First-principles data

When the (112) face of niobium iron tin telluride (Nb2Fe2SnTe) in No. 115 (spin-unpolarized) is calculated with r²SCAN+rVV10, the vacuum work function is 4.17 eV. We ran r2SCAN on the (01-12) face of aluminum silicide (Al3Si2) in No. 166 and found that its vacuum work function is 4.20 eV. When the (001) face of sodium cadmium oxide (NaCd4O4) in No. 87 is calculated with PBEsol, the vacuum work function is 3.28 eV. We ran r2SCAN on the (10-14) face of scandium tungsten carbide (ScW2C3) in No. 194 and found that its vacuum work function is 4.26 eV.